Crystal, Symmetry, Functional, Remark, Result
FeSc2NpO8, "Cmmm, #65", r²SCAN+U, -, mean spins with what they induce (Fe) 5 μB
BaFeO3, "Cmcm, #63", r²SCAN+U, -, mean spins with what they induce (Fe) 2 μB
NaTl3MnCl6, "R-3c, #167", r²SCAN+U+rVV10, -, mean spins with what they induce (Mn) 5 μB
Rb3Fe(PO4)2, "C2/m, #12", r²SCAN+U, -, mean spins with what they induce (Fe) 5 μB
Ba2CaAsO6, "Fm-3m, #225", r2SCAN meta-GGA, -, mean spins with what they induce (O) 0.17 μB
SrEu2AsCl3, P4/mmm, r²SCAN+U, -, mean spins with what they induce (Eu) 6.97 μB
CaGd2O4, Cmcm, r2SCAN meta-GGA, -, mean spins with what they induce (Gd) 7 μB
MnTiSb2O8, Cmmm, r²SCAN+U, -, mean spins with what they induce (Mn) 5 μB
Mo2FePt, "Pmmm, #47", r2SCAN meta-GGA, -, mean spins with what they induce (Fe) 1.74 μB
BaNb(BO3)2, R-3, r2SCAN meta-GGA, -, mean spins with what they induce (Nb) 1 μB
Zr3Ti2Ir3, "P6_3/mcm, #193", r2SCAN meta-GGA, -, mean spins with what they induce (Ti) 0.32 μB
Fe2Al4Si5O18, Cccm, r²SCAN+U, -, mean spins with what they induce (Fe) 4 μB
BaPdRuO6, "P312, #149", r2SCAN meta-GGA, -, mean spins with what they induce (Ru) 1.99 μB
MgCr2Se4, "Fd-3m, #227", r2SCAN meta-GGA, -, mean spins with what they induce (Cr) 3 μB
NiIr3, I4/mmm, r2SCAN meta-GGA, -, mean spins with what they induce (Ni) 1.25 μB
MnCl2F, C2/m, r²SCAN+U, -, mean spins with what they induce (Mn) 4 μB
TiW, Fd-3m, r2SCAN meta-GGA, -, mean spins with what they induce (Ti) 0.83 μB
LiPdH2F8, "P-1, #2", r²SCAN+rVV10, -, mean spins with what they induce (Pd) 1 μB
NaMnInF6, "P4_2nm, #102", r²SCAN+U, -, mean spins with what they induce (Mn) 5 μB
Cu2TcI6, "R-3, #148", r²SCAN+rVV10, -, mean spins with what they induce (Tc) 3 μB
KGdThTe6, "Amm2, #38", r²SCAN+rVV10, -, mean spins with what they induce (Gd) 7 μB
Sr2CoRuO6, C2/m, r2SCAN meta-GGA, -, mean spins with what they induce (Co) 3.71 μB; mean spins with what they induce (Ru) 2.69 μB
C4H12N2O10P2V2, "P2_1/c, #14", r²SCAN+U+rVV10, -, mean spins with what they induce (V) 1 μB
CsMnH3, "P6_3/mmc, #194", r2SCAN meta-GGA, "With all its spins parallel, the crystal lies 64 meV per spin above this order in r2SCAN, which is far less than in the model. So its spins don't follow the model, and none of these values can be relied on", mean spins with what they induce (Mn) 4.73 μB